Crystal; Functional; Remark; Thermal conductivity at 300 K from Allen-Feldman theory [W/(m·K)]; Heat diffusivity at 300 K [mm²/s]
melt-quenched amorphous In₀.₄Sn₀.₂₃Zn₀.₂₃W₀.₁₄Ox; r2SCAN+rVV10; "a learned potential made the glass; this method failed its lab check; its conductivities tend to be low"; 0.690; 0.286
melt-quenched amorphous HfGeSiOx (Hf:Ge:Si = 58:30:12); r2SCAN+rVV10; "a learned potential made the glass; this method failed its lab check; its conductivities tend to be low"; 0.649; 0.287